unsupported 8-cation-layer HfO2 (101) slab cleaved from the tetragonal P42/nmc phase, (a, b, c) = (3.6, 3.6, 5.2) Å for indexing, 2:1 F-for-O exchange on both faces, 4 O replaced per face per 45 Å² cell by r²SCAN+rVV10 (remark: not checked against measurements; it may have no barrier to the lower form; only metastable) → mean bond length of F bound to 1 cation (at the face with the lower vacuum level) 1.87 Å, mean Bader charge of F bound to 1 cation (at the face with the lower vacuum level) -0.64 e, mean d(M–F_2c) on the lower-E_vac face 2.14 angstrom, average net charge from Bader partitioning for fluorine bonded to 2 cations at the surface with the lower vacuum energy level -0.75 e, mean d(M–F_3c) on the lower-E_vac face 2.25 angstrom, average net charge from Bader partitioning for fluorine bonded to 3 cations at the surface with the lower vacuum energy level -0.77 e
Pca2_1 ZrO2 (101) slab in vacuum (4 cation layers), polarization along c, 1 F⁻ adsorbed on the positive surface and 1 O replaced by F on the negative surface per 37 Å² cell by r²SCAN+rVV10 (remark: not checked against measurements) → mean bond length of F bound to 1 cation (at the polarization's negative face) 1.92 Å, mean Bader charge of F bound to 1 cation (at the polarization's negative face) -0.71 e, average bond length of 3-fold coordinated O at the negative polar surface 2.13 angstrom, average Bader charge of O bonded to 3 cations at the negative polar face -1.32 e